Calculated properties

NiAs-type MnSe (P63/mmc), +1% biaxial strain in the (0001) plane by SevenNet-l3i5 (machine-learned potential) -> energy relative to the unstrained cell 1.401 meV/atom, mean in-plane stress, positive in tension 1.170 GPa
marcasite FeTe2 by r2SCAN meta-GGA -> calculated smallest direct gap 0.904 eV
cubic Br6K2Sn, (110)-plane biaxial strain: -1.5% by DFT (PBE) -> volume 35 Å³ per atom
ordered Mg0.5Hg0.5S (R3m) by HSE06 hybrid DFT -> calculated smallest direct gap 1.658 eV